Compound & Space group & System & Method & Result \\
\hline
InGaS2 & P63mc & - & r2SCAN+D3(BJ) & lattice parameter along the a axis 3.712 Å; c lattice constant 15.96 Å; theoretical density 4.336 g/cc; ⟨d$_{NN}$⟩ 2.427 Å; average interlayer spacing 7.982 Å \\
RhCoAl$_{2}$ & Fm$\bar{3}$m & neutral vacant Rh site, 32 atoms/cell & LDA & density of states N(E) averaged over approximately E$_{F}$ ± 0.4 eV 0.352 states/eV per atom \\